{"compound": "GeZrO4", "space_group": "P2_1/m, no. 11", "system": "uniaxial strain ∥ [010]: +2%", "method": "PBE", "energy relative to the unstrained cell [meV/atom]": 2.237, "uniaxial stress, positive in tension [GPa]": 3.294}
{"compound": "In3P2As", "space_group": "Pmm2, no. 25", "system": "(001) in-plane biaxial strain of -2%", "method": "PBEsol", "energy relative to the unstrained cell [meV/atom]": 5.782, "mean in-plane stress, positive in tension [GPa]": -1.785}
{"compound": "BaSrHfTiO6", "space_group": "F-43m, no. 216", "system": "(001) in-plane biaxial strain of -0.75%", "method": "WC", "energy relative to the unstrained cell [meV/atom]": 1.976, "mean in-plane stress, positive in tension [GPa]": -2.999}
{"compound": "Si2GeSn", "space_group": "P3m1, no. 156", "system": "(0001) in-plane biaxial strain of -3%", "method": "PET-OMAD-S (machine-learned potential)", "energy relative to the unstrained cell [meV/atom]": 20.15, "mean in-plane stress, positive in tension [GPa]": -4.709}
{"compound": "Bi4AsO4Br", "space_group": "C2/m", "system": "-1% uniaxial strain along [100]", "method": "SevenNet-0 (machine-learned potential)", "energy relative to the unstrained cell [meV/atom]": 0.403, "uniaxial stress, positive in tension [GPa]": -0.634}
{"compound": "Ba2SrTi3O9", "space_group": "Cmmm, no. 65", "system": "(001) in-plane biaxial strain of +2%", "method": "PBEsol", "energy relative to the unstrained cell [meV/atom]": 10.00, "mean in-plane stress, positive in tension [GPa]": 6.541}
{"compound": "Ni2AlSb", "space_group": "P4mm", "system": "+3% biaxial strain in the (100) plane", "method": "MACE-MPA-0 (machine-learned potential)", "energy relative to the unstrained cell [meV/atom]": 5.319, "mean in-plane stress, positive in tension [GPa]": 1.782}
{"compound": "SnGe2Se3", "space_group": "P-3m1, no. 164", "system": "+1% biaxial strain parallel to (0001), zero out-of-plane strain", "method": "PBE", "energy relative to the unstrained cell [meV/atom]": 1.713, "mean in-plane stress, positive in tension [GPa]": 1.199}
{"compound": "TiSiC2", "space_group": "R3m", "system": "-1% biaxial strain in the (0001) plane", "method": "PET-MAD-S 1.6+D3(BJ) (machine-learned potential)", "energy relative to the unstrained cell [meV/atom]": 3.238, "mean in-plane stress, positive in tension [GPa]": -4.519}
{"compound": "In7P3Sb4", "space_group": "Imm2, no. 44", "system": "uniaxial strain ∥ [100]: -0.5%", "method": "PBE", "energy relative to the unstrained cell [meV/atom]": 0.132, "uniaxial stress, positive in tension [GPa]": -0.279}
{"compound": "In6P5As", "space_group": "C222, no. 21", "system": "(001) in-plane biaxial strain of -0.8%", "method": "GFN1-xTB (tight binding)", "energy relative to the unstrained cell [meV/atom]": 0.790, "mean in-plane stress, positive in tension [GPa]": -0.596}
{"compound": "W2MoSi6", "space_group": "C222", "system": "+6.75% shear strain between [100] and [001]", "method": "PET-OMAD-S (machine-learned potential)", "energy relative to the unstrained cell [meV/atom]": 23.85, "shear stress [GPa]": 8.563}
{"compound": "K3TeF", "space_group": "Pm-3m, no. 221", "system": "(001) in-plane biaxial strain of +2.4%", "method": "PBE+D3", "remark": "doubtful", "energy relative to the unstrained cell [meV/atom]": 4.704, "mean in-plane stress, positive in tension [GPa]": 1.024}
{"compound": "thortveitite-type In2Si2O7", "system": "+2.25% biaxial strain parallel to (100), zero out-of-plane strain", "method": "PBE+D3(BJ)", "energy relative to the unstrained cell [meV/atom]": 11.88, "mean in-plane stress, positive in tension [GPa]": 6.555}
{"compound": "Li2Ni3SbO8", "space_group": "R-3m, no. 166", "system": "+4.5% biaxial strain parallel to (0001), zero out-of-plane strain", "method": "MACE-MPA-0 (machine-learned potential)", "energy relative to the unstrained cell [meV/atom]": 30.61, "mean in-plane stress, positive in tension [GPa]": 9.716}
{"compound": "Cd4SSe2Te", "space_group": "Pm, no. 6", "system": "+2% biaxial strain parallel to (001), zero out-of-plane strain", "method": "r2SCAN", "remark": "doubtful: two programs disagree under PBEsol", "energy relative to the unstrained cell [meV/atom]": 7.001}
{"compound": "Ti2HfCN2", "space_group": "P3m1", "system": "-1.5% biaxial strain in the (11-20) plane", "method": "PET-OMAD-S (machine-learned potential)", "energy relative to the unstrained cell [meV/atom]": 7.615, "mean in-plane stress, positive in tension [GPa]": -8.156}
{"compound": "Sc4AlN5", "space_group": "Immm", "system": "+2.4% biaxial strain in the (010) plane", "method": "PBEsol", "energy relative to the unstrained cell [meV/atom]": 16.16, "mean in-plane stress, positive in tension [GPa]": 9.814}
{"compound": "BaCdBiF", "space_group": "P4/nmm, no. 129", "system": "uniaxial strain ∥ [001]: +1%", "method": "PBE", "energy relative to the unstrained cell [meV/atom]": 0.235, "uniaxial stress, positive in tension [GPa]": 0.257}
{"compound": "W2MoS3Se3", "space_group": "Cm, no. 8", "system": "(001) in-plane biaxial strain of +1.5%", "method": "optB88-vdW", "energy relative to the unstrained cell [meV/atom]": 6.553, "mean in-plane stress, positive in tension [GPa]": 3.437}
{"compound": "SnSb2Te4", "system": "2D slab, under an in-plane biaxial strain of +2%", "method": "PBEsol", "energy relative to the unstrained cell [meV/atom]": 5.119, "mean in-plane stress, positive in tension [N/m]": 1.950}
{"compound": "GeSi5N8", "space_group": "I-4", "system": "-3% uniaxial strain along [110], other dimensions held", "method": "PBEsol", "energy relative to the unstrained cell [meV/atom]": 13.61, "uniaxial stress, positive in tension [GPa]": -14.76}
{"compound": "Cd2Zn4S3Te3", "space_group": "Cm", "system": "+1% biaxial strain in the (001) plane", "method": "MACE-MPA-0 (machine-learned potential)", "energy relative to the unstrained cell [meV/atom]": 1.030, "mean in-plane stress, positive in tension [GPa]": 0.617}
{"compound": "In2AsP", "space_group": "P-4m2, no. 115", "system": "(001) in-plane biaxial strain of -2.4%", "method": "GFN1-xTB (tight binding)", "energy relative to the unstrained cell [meV/atom]": 6.278, "mean in-plane stress, positive in tension [GPa]": -1.563}
{"compound": "Sn4S5Se3", "space_group": "P3m1, no. 156", "system": "(0001) in-plane biaxial strain of -3%", "method": "LDA", "energy relative to the unstrained cell [meV/atom]": 20.39, "mean in-plane stress, positive in tension [GPa]": -4.974}
{"compound": "trigonal Se", "space_group": "P3221", "system": "-2.4% biaxial strain in the (10-10) plane", "method": "PBE+D3", "energy relative to the unstrained cell [meV/atom]": 5.458, "mean in-plane stress, positive in tension [GPa]": -1.407}
{"compound": "Sn3Si7", "space_group": "R3m, no. 160", "system": "(0001) in-plane biaxial strain of -2%", "method": "PET-OMAD-S (machine-learned potential)", "energy relative to the unstrained cell [meV/atom]": 8.468, "mean in-plane stress, positive in tension [GPa]": -2.892}
{"compound": "In2AlGaN4", "space_group": "Cm", "system": "+1% biaxial strain in the (100) plane", "method": "PET-OMat-S (machine-learned potential)", "energy relative to the unstrained cell [meV/atom]": 2.520, "mean in-plane stress, positive in tension [GPa]": 2.951}
{"compound": "CO2", "space_group": "Ima2, no. 46", "system": "(010) in-plane biaxial strain of -2%", "method": "MACE-MPA-0 (machine-learned potential)", "energy relative to the unstrained cell [meV/atom]": 7.330, "mean in-plane stress, positive in tension [GPa]": -6.189}
{"compound": "calcite-type GaBO3", "system": "+3% biaxial strain parallel to (0001), zero out-of-plane strain", "method": "PBEsol", "energy relative to the unstrained cell [meV/atom]": 25.39, "mean in-plane stress, positive in tension [GPa]": 15.20}
{"compound": "GeSi2", "space_group": "C2/m, no. 12", "system": "uniaxial strain ∥ [100]: +3.6%", "method": "GFN1-xTB (tight binding)", "energy relative to the unstrained cell [meV/atom]": 10.85, "uniaxial stress, positive in tension [GPa]": 4.179}
{"compound": "SnGe13", "space_group": "Cm, no. 8", "system": "-3% biaxial strain parallel to (010), zero out-of-plane strain", "method": "SevenNet-l3i5 (machine-learned potential)", "energy relative to the unstrained cell [meV/atom]": 19.93, "mean in-plane stress, positive in tension [GPa]": -4.729}